substitutional As on the Si site 2.8 Å below the Si/Ti-terminated C54-TiSi$_2$(131) surface, axes a < b < c by rev-vdW-DF2 => h_As above the clean-surface top atomic plane -2.80 angstrom, As displacement from the ideal lattice site 0.02 angstrom, distance between As and the closest Ti atom 2.54 angstrom, distance between As and the closest Si atom 2.57 angstrom, net charge on arsenic (Bader partitioning) -0.85 e, maximum atomic displacement d$_{max}$ in the host 0.16 angstrom